DFT results

Compound & Symmetry & System & Method & Result \\
\hline
quartz (silicon dioxide) & P3$_{2}$21 & Al incorporated on the Si sublattice complexed with C incorporated on the Si sublattice, μ$_{tot}$(q = +1) = 2 μB, μ$_{tot}$(q = 0) = 1 μB & DD-r2SCAN & mass-weighted displacement ΔQ between the charge states (+1/0) 2.28 amu^½ Å; largest displacement of an atom between the charge states (+1/0) 0.20 Å \\
3C-SiC & F-43m & Zn on Si's site, net spin 2 μB at charge 0 and 1 μB at charge -1 & HISS & mass-weighted displacement ΔQ between the charge states (0/-1) 1.16 amu^½ Å; largest displacement of an atom between the charge states (0/-1) 0.11 Å \\